Calculated properties

Co2P2O7 (space group C2/m) by HSE06 hybrid DFT => average Co-site bond length (6 nearest neighbors) 2.140 angstrom